Simulation summary

HSE03 gives CdSn3Se4 (P4/mmm) (+3% shear strain between [100] and [001]) a theoretical Eg of 0.00 eV.

rVV10 predicts that ZrTi3F8 (R3m) has a theoretical Eg of 1.29 eV.

MS2 gives AuSiAs (R3m) a theoretical Eg of 0.90 eV.

SCAN+rVV10 predicts that orthorhombic GeTe2 (Fdd2, No. 43) has a theoretical Eg of 0.79 eV. In experiments on GeTe2 (amorphous), the optical gap is 0.85 eV (film, as-deposited by vacuum evaporation, Tauc plot).

HSE06+D3(BJ) gives BSe (P-3m1) (on the lattice of BS) a theoretical Eg of 2.71 eV.

HSE06 predicts that MgCd3HgO5 (P1) has a theoretical Eg of 1.15 eV.

HSE06 predicts that tetragonal InGaAl2P4 (P-42m, No. 111) has a theoretical Eg of 2.34 eV.

PBEsol predicts that InAl2N3 (P3m1) (-2% uniaxial strain along [0001]) has a theoretical Eg of 1.29 eV.